Simulation summary

Ba2LaGaS5 (Pnma) / r2SCAN meta-GGA / net moment: 0.00 μB per atom
Fe3O4 (R-3) / r2SCAN+U / net moment: 0.00 μB per atom [measured: Fe3O4 (magnetite): saturation moment per atom = 0.586 μB (saturation moment per formula unit, 0 K)]
FeTe4 (C2/m) / r2SCAN+rVV10 / net moment: 0.40 μB per atom
Pb7SnTe8 (Fm-3m) / r2SCAN+rVV10 / net moment: 0.00 μB per atom
Mg2ZrCrC2N2 (P63/mmc) / r2SCAN meta-GGA / net moment: 0.00 μB per atom
Sc4ZrN2 (R3m) / r2SCAN meta-GGA (remark: the magnetic order is undecided) / net moment: 0.00 μB per atom
MoMn2C2 (Cmcm) / r2SCAN meta-GGA / net moment: 0.00 μB per atom
Sc2MgFeRh2 (P-3m1) / DFT (PBEsol) / net moment: 0.18 μB per atom
YNi2F7 (I4122) / r2SCAN+U / net moment: 0.00 μB per atom
B1 chromium nitride / r2SCAN meta-GGA / net moment: 0.00 μB per atom
Bi4Te5 (C2/m) / r2SCAN+rVV10 / net moment: 0.00 μB per atom
Zn3O (P2221) / r2SCAN meta-GGA / net moment: 0.00 μB per atom
Hf2Ni6Al5 (Pm-3) / r2SCAN meta-GGA / net moment: 0.00 μB per atom
TiGeF6 (R3) / r2SCAN meta-GGA / net moment: 0.00 μB per atom
ErY3Cu4Ge4 (P63mc) / r2SCAN meta-GGA (remark: 4f moments left out) / net moment: 0.00 μB per atom
BiRuO4 (Cmcm) / HSE06 hybrid DFT / net moment: 0.00 μB per atom